Simulation summary

compound & case & theory & shortest distance from the molecule's Cl to the surface's Zr [Å] & height of the precursor's Hf above the undisturbed layer's top heavy atom [Å] & net Bader charge of the adsorbed molecule [e] \\
\hline
hydroxylated (1̄11) surface of monoclinic ZrO₂, with 4.5 bridging OH groups per nm² & HfCl4 adsorbed on a full inhibitor layer of ethanol (bound by EtOH + OH* → C2H5O* + H2O; 4.5 per nm²), simulation cell cross-section 1.33 nm² & r2SCAN+rVV10 & 3.81 & 1.8 & 0.00 \\